Computed values

With rSCAN, we obtain for HfGe₃O₈ (space group P2/m, no. 10) a calculated band gap of 2.18 eV.